We ran DFT-HSE06 on V_Se–V_Se in ZnSe (ground-state configuration in each charge state) (remark: not checked against measurements) and found that its shift of the defect formation energy on -1.5% hydrostatic volume change, q = +2, Fermi level pinned at the valence band maximum is 43 meV, its shift of the defect formation energy on +1.5% hydrostatic volume change, q = +2, Fermi level pinned at the valence band maximum is -69 meV, its formation energy shift for q = +2 at E_F = E_V under -2% in-plane biaxial strain on (001), energetically preferred orientation is 41 meV, its formation energy shift for q = +2 at E_F = E_V under +2% in-plane biaxial strain on (001), energetically preferred orientation is 15 meV, its formation energy at -1% strain under [110] uniaxial stress relative to the unstrained crystal, charge state +2, energetically most favourable orientation, Fermi level at the valence band maximum is 41 meV and its formation energy at +1% strain under [110] uniaxial stress relative to the unstrained crystal, charge state +2, energetically most favourable orientation, Fermi level at the valence band maximum is 10 meV.
We ran DFT-HSE06 on Nb_Hf–Ba_Hf in monoclinic HfO2 (ground-state configuration in each charge state) (remark: the pair may not be bound; the supercell may bias an open shell's anisotropy; not checked against measurements) and found that its shift of the defect formation energy on -1.5% hydrostatic volume change, q = -3, Fermi level pinned at the valence band maximum is 410 meV, its E_form(ε_biax = +2%) − E_form(ε_biax = 0), (001) plane, q = -3, E_F = E_V is -967 meV, its strain-induced shift in formation energy for charge state q = -3 with E_F at the valence band maximum, uniaxial stress along [100], ε = -1% is 235 meV and its strain-induced shift in formation energy for charge state q = -3 with E_F at the valence band maximum, uniaxial stress along [100], ε = +1% is -250 meV.
We ran DFT-HSE06 on Hf_Al–Ca_Al in α-Al2O3 (ground-state configuration in each charge state) (remark: not checked against measurements) and found that its hydrostatic strain-induced shift in formation energy for charge state q = 0 at ΔV/V = -1.5% is 544 meV, its hydrostatic strain-induced shift in formation energy for charge state q = 0 at ΔV/V = +1.5% is -529 meV, its formation energy at -2% (001) biaxial strain relative to the unstrained crystal, q = 0 is 1382 meV, its formation energy at +2% (001) biaxial strain relative to the unstrained crystal, q = 0 is -1304 meV, its formation enthalpy change of the defect in charge state 0 with uniaxial loading along [100] to -1% strain, preferred orientation is 236 meV and its formation enthalpy change of the defect in charge state 0 with uniaxial loading along [100] to +1% strain, preferred orientation is -235 meV.
When N_C–Be_C in C (Fd-3m, no. 227) (ground-state configuration in each charge state) is calculated with DFT-HSE06, the hydrostatic strain-induced shift in formation energy for charge state q = 0 at ΔV/V = -1.5% is 140 meV, the hydrostatic strain-induced shift in formation energy for charge state q = 0 at ΔV/V = +1.5% is -141 meV, the E_f(ε) − E_f(0) for charge state q = 0, biaxial strain ε = -2% in the (001) plane, most favorable orientation is 191 meV, the E_f(ε) − E_f(0) for charge state q = 0, biaxial strain ε = +2% in the (001) plane, most favorable orientation is -440 meV, the formation enthalpy change of the defect in charge state 0 with uniaxial loading along [110] to -1% strain, preferred orientation is 22 meV and the formation enthalpy change of the defect in charge state 0 with uniaxial loading along [110] to +1% strain, preferred orientation is -118 meV.